Calculated properties

| crystal | space group | theory | ΔEf [eV atom⁻¹] | experimental value |
|---|---|---|---|---|
| orthorhombic BaAl2O4 | P212121 | DFT-r2SCAN | -3.33 | BaAl2O4 (hexagonal, P63): formation enthalpy -2324.2 kJ/mol (298 K) |
| Sr3Nb2O7 | I4/mmm | DFT-r2SCAN | -3.07 | - |
| triclinic CsIr(SO4)2 | P-1 | DFT-HSE06 | -1.38 | - |
| trigonal In6Ga6O15(AsO4)2 | P321 | r²SCAN+rVV10 | -1.80 | - |